compound  symmetry  case  method  remark  result
orthorhombic In₂PAs  Pmm2, orthorhombic  neutral In_P (site 2 of 3), 32-atom simulation cell  N12-SX  doubtful: the moment doesn't fit the electron count, so bands are partly filled on this k-mesh  computed energy gap between occupied and unoccupied states 0.000 eV; total spin magnetic moment of the cell 1.501 μ_B; largest local magnetic moment (spin contribution) 0.234 μ_B
TiS2  I41/amd  Gd substituting for Ti, 1 in 8  HSE06  -  computed energy gap between occupied and unoccupied states 0.000 eV
In2GaAl3As6  P3m1  neutral As interstitial, 36-atom cell  PBEsol  -  computed energy gap between occupied and unoccupied states 0.000 eV
trigonal Sr₃Cu₂Zn₂Sb₄  P3̄m1, trigonal  Au_Cu, site fraction 1/8  HSE03  -  computed energy gap between occupied and unoccupied states 0.000 eV